DFT results

Compound  Space group  System  Functional  Remark  Result
titanium(III) nitride (TiN)  Fm-3m, No. 225  ordered alloy with Si substituting for 1 of 8 Ti atoms, neutral Ti7SiN8 cell of symmetry Fm-3m, in tension along [100], other stresses relaxed  DFT (r2SCAN)  -  distance between the Ti-N neighbours that the load stretches most (at 0% tensile strain) 2.258 Å; distance between the Ti-N neighbours that the load stretches most (at 1% tensile strain) 2.281 Å; distance between the Ti-N neighbours that the load stretches most (at 2.5% tensile strain) 2.313 Å; distance between the Ti-N neighbours that the load stretches most (at 5% tensile strain) 2.366 Å; distance between the Ti-N neighbours that the load stretches most (at 7.5% tensile strain) 2.418 Å; distance between the Ti-N neighbours that the load stretches most (at 10% tensile strain) 2.471 Å
W  Im-3m  ordered alloy with Sn on 1 of 16 W sites, neutral W15Sn cell of symmetry Pm-3m, in tension along [100], other stresses relaxed  DFT (r2SCAN)  -  true tensile stress (at 15% tensile strain) 24.8 GPa; true tensile stress (at 17.5% tensile strain) 24.6 GPa; true tensile stress (at 20% tensile strain) 21.9 GPa
quartz (silicon(IV) oxide)  P3_221, No. 154  chromium at an interstitial site  DFT (r2SCAN)  the guest may have taken a host atom's site  distance from the Cr atom to its nearest neighbour, O (charge -2) 1.95 Å
amorphous InGaZnO_x (In/Ga/Zn molar ratio 2/3/1)  -  O atom (bonded to 3 In and 1 Ga; 3.56 Å from the defect) at an O vacancy (charge 0; the missing O was bonded to 2 Ga and 1 Zn; nearest metals Ga at 1.5 Å, Zn at 1.8 Å, In at 2.5 Å, Ga at 3.0 Å and Zn at 3.2 Å)  HSE06 on r2SCAN geometries  such values missed their lab check; a learned potential made the glass; the sign means little, as η is near 1  quadrupole coupling C_Q of ¹⁷O -2.88 MHz
(CH3)3CNH2 adsorbed on Hf/N-terminated HfN(100)  -  -  optB88-vdW//rev-vdW-DF2  the same calculation in rev-vdW-DF2 missed its lab check on binding energies  harmonic free energy of adsorption at 10 Pa (200 °C) -0.10 eV; harmonic free energy of adsorption at 10 Pa (300 °C) 0.15 eV; harmonic free energy of adsorption at 10 Pa (400 °C) 0.41 eV
(0001)-oriented AlN with three-quarters of a monolayer of fluorine atoms, referenced to the topmost aluminum layer  -  Cl atom (bonded to Mo; one of 2 alike) of intact adsorbed MoO2Cl2, adsorption density 1.00 nm⁻²  r2SCAN ΔSCF on r2SCAN+rVV10 geometries  not checked against measurements; the slab has an unscreened polarization field; a bond of the surface opens; less sure, as electrons probably drifted into a level that the hole pulls down  core-level Cl 2p3/2 binding-energy shift (relative to Cl bonded to Mo in gaseous MoO2Cl2) -0.67 eV; final-state (screening) part of the Cl 2p3/2 shift (relative to Cl bonded to Mo in gaseous MoO2Cl2) -1.52 eV
(001)-oriented polar orthorhombic HfO2 (space group Pca2_1) between short-circuited (111)-oriented gold electrodes  -  sharp-interface monodomain model, 8 cation planes, fcc Au strained to the film's in-plane cell, cubic fluorite reference for P  TASK on r2SCAN+rVV10 geometries  not checked against measurements; an electrode reconstructed  out-of-plane electric field in the film (negative if it opposes the polarization) 0.8 MV/cm
Mn_5 cluster on monolayer MoS2  -  lowest-lying isomer found, unreacted with the support  DFT (PBEsol)  the same calculation in r2SCAN+rVV10 missed its lab check  binding energy per atom against isolated adatoms (positive if bound) 0.93 eV
bixbyite yttrium sesquioxide  -  nitrogen–vacancy complex (N_O–Vac_Y), charge +1, spin 1/2, on the Y site with 6 O at a mean 2.28 Å, about C1 symmetry, nucleus: Y with 6 O at 2.16 to 2.80 Å, 3.72 Å from the atom with the most spin  DD-PBE0 on HSE06 geometries  the isotropic part lacks core polarization  isotropic ⁸⁹Y hyperfine coupling a -0.89 MHz; axial ⁸⁹Y hyperfine coupling b (A∥ = a + 2b) -0.22 MHz
Al-doped rocksalt ZnO with Al on 4.17% of cation sites and charge-compensating cation vacancies on 2.08%  -  fully relaxed, single Zn45Al2O48 SQS  r2SCAN+rVV10  -  lattice constant a 4.242 Å
monoclinic HfO2  P21/c  Nb on Hf's site next to a vacancy of O, charge -3, spin 1, on the O site with 3 Hf at a mean 2.08 Å, about C1 symmetry, nucleus: Hf with 7 O at 2.04 to 2.26 Å, 3.85 Å from the atom with the most spin  hybrid DFT (HSE06)  the ground state is unsure  net spin on the atom (in its Voronoi cell) 0.003 electrons; net d spin on the atom (in its PAW sphere) 0.003 electrons
pre-reactive complex of the gas-phase protonolysis reaction Sc(N(CH3)2)3 + CH3OH -> Sc(N(CH3)2)2(CH3O) + HN(CH3)2  -  spin multiplicity 1  ωB97M-V//ωB97X-D3(BJ)  not checked against measurements  enthalpy at 298 K relative to the separated reactants -93.2 kJ/mol
GaN(10-10) (clean surface)  -  C atom (bonded to 3 H and C; C-C 1.52 Å) of intact adsorbed SiH3(NiPr2), adsorption density 1.01 nm⁻²  r2SCAN ΔSCF on r2SCAN+rVV10 geometries  its lab check passed, but had no case like this; at best metastable, as a reacted form is lower  core-level C 1s binding energy (from the vacuum level of the adsorbate-free surface, calibrated to one measured line) 290.04 eV
otherwise H-covered Ge(001)-2×1  -  reaction AsCl3(g) → AsCl2* + Cl* (dissociative adsorption) at the two atoms of one dimer (bare Ge and bare Ge), 2.56 nm² cell  r2SCAN+rVV10  -  As-Ge distance at the transition state (a bond that the reaction forms) 2.92 Å; Cl-Ge distance at the transition state (a bond that the reaction forms) 2.50 Å; As-Cl distance at the transition state (a bond that the reaction breaks) 2.41 Å; lower bound on the transition state's imaginary frequency 74 cm-1
adsorbate-free Rh (111) facet  -  surface Rh atom (bonded to 9 Rh, and to C of the adsorbate; 0.1 Å above the adsorbate-free surface's top heavy atom; one of 2 alike) beside intact adsorbed CpH, adsorption density 1.01 nm⁻²  r2SCAN on r2SCAN+rVV10 geometries  -  Bader charge of Rh (ground state) 0.04 e; Bader charge of Rh (with the core hole, counting its charge) -0.08 e; range of the initial-state Rh 3d5/2 shifts over the like atoms (highest less lowest) 0.07 eV
gas-phase ligand exchange Ir(hfac)(CO)2 + BH3 → IrH(CO)2 + BH2OC(CF3)(CHC(CF3)(O))  -  hfac: hexafluoroacetylacetonate  ωB97M-V//ωB97X-D3(BJ)  not checked against measurements  transition-state enthalpy at 298 K (relative to the separated reactants, singlet path, step 1 of 2) -0.5 kJ/mol